1. SSeZn<sub>2</sub> [P3m1], biaxially strained by -3.6% in the (0001) plane: r2SCAN meta-GGA volume 20.1 Å3/atom
2. AsBBiIn [R3m]: PBE+D3(BJ) volume 24.8 Å3/atom